Calculated properties

At the r²SCAN+SOC level, a (100)-oriented surface of Zr2Rh2Ag [P4/mbm] (11.2 Å film) (remark: doubtful) shows a density of states within about 0.2 eV of the Fermi level of 0.813 states/eV per atom.
At the HISS level, the (311) surface of L12 PtNi3 [Pm-3m] (5.4 Å film) shows a density of states within about 0.2 eV of the Fermi level of 0.181 states/eV per atom, a spin polarisation near the Fermi level of 19.50 % and a largest spin moment on one atom of 1.354 μB.
At the DFT-r2SCAN level, a (100)-oriented surface of Ni7GaP2 [I4/mmm] (3.6 Å film) shows a density of states within about 0.2 eV of the Fermi level of 0.846 states/eV per atom.
At the DFT-HSE06 level, LaInO [P4/nmm] (remark: doubtful) shows a density of states within about 0.2 eV of the Fermi level of 0.355 states/eV per atom.
At the DFT (LDA) level, a free-standing 2D crystal of HfTiS2Se2 [Pm] (2 layers) shows a density of states within about 0.2 eV of the Fermi level of 0.128 states/eV per atom.
At the DFT (LDA) level, a (100)-oriented surface of Nb4Ru5Ni [C2/m] (13.4 Å film) shows a density of states within about 0.2 eV of the Fermi level of 0.775 states/eV per atom.
At the DFT-r2SCAN level, a (11-20) slab of TiAuAl (about 9 Å thick, with Ga for the outermost Al) shows a density of states within about 0.2 eV of the Fermi level of 0.923 states/eV per atom.
At the DFT-PBEsol level, Sc2CuGa3 [P3m1] shows a density of states within about 0.2 eV of the Fermi level of 0.250 states/eV per atom, a shear modulus (Hill average) of 68.25 GPa, a Young's modulus (Hill average) of 165.4 GPa, an elastic constant C11 of 196.0 GPa, an elastic constant C12 of 73.52 GPa and an elastic constant C13 of 47.37 GPa.